r2SCAN+rVV10 run on amorphous HfO2 with 6.7 OH per nm², N atom (bonded to C and N, and to Hf of the surface) of intact adsorbed 1,2,4-triazole, coverage 0.84 per nm² (remark: one small patch, and a learned potential made the glass) finished: internuclear distance of the nitrogen-carbon bond = 1.33 Å, internuclear distance of the nitrogen-nitrogen bond = 1.35 Å, r(N_ads–Hf_surf) = 2.46 Å, vertical distance above the highest heavy atom of the adsorbate-free surface = -1.5 Å